Simulation summary

Task: estimate the vdW-DF-C09 result for LiSr2AgO4 (P4/mmm).
Answer: B_0 96 GPa